First-principles data

| Crystal | Case | Functional | Remark | Result |
|---|---|---|---|---|
| polar orthorhombic (Pca21) ZrO2 with Gd on 6.25% of the cation sites and compensating vacancies on 1.56% of the O sites | (111) film at -1% biaxial strain, one quasi-random Zr30Gd2O63 cell, single domain, axis 1 the long one and 3 along the polarization as counted from fluorite | DFT-LDA | not checked against measurements; the polar phase is strongly distorted | elastic constant C11 279 GPa; elastic constant C22 429 GPa; elastic constant C33 416 GPa; elastic constant C23 155 GPa; elastic constant C13 111 GPa; elastic constant C12 165 GPa |
| CO2 adsorbed on bare Ge(100), with buckled dimers (p(2×2)) | coverage 0.78 per nm², intact | r2SCAN+rVV10 | - | shortest nonbonded distance from adsorbate O to surface Ge 3.46 Å; largest change in C-O bond length on adsorption 0.001 Å |
| InP | C at the P position paired with S at the P position, charge 0, Cs symmetry, local vibrational mode: the highest of 3, mainly a stretch of In-C | r²SCAN | - | share of the mode's kinetic energy (on the defect's C) 0.95; share of the mode's kinetic energy (on an In 2.21 Å from the defect's C) 0.03; angle of the motion from a ⟨111⟩ direction (for the defect's C) 27 degrees |
| molybdenum in place of an hafnium atom in amorphous Hf41Si11N48 | mean over sites | r²SCAN | a learned potential made the glass | Bader charge of Mo 1.02 e; Bader volume of Mo 15.6 Å³; magnetic moment of Mo 0.4 μB; distance from Mo to its nearest atom 2.10 Å |